Computed values

one adsorbed H atom on an Pt(100) substrate / r2SCAN+rVV10 / nearest-neighbour distance to Pt at the saddle point for the most facile hop: 1.56 angstrom / elevation above the unadsorbed surface's outermost atom at the activated state of the easiest hop: 1.55 angstrom / q_Bader at the saddle point of the easiest hop: 0.02 e / absolute value of the Hirshfeld-projected spin moment on the adatom, easiest-hop TS: 0.00 μB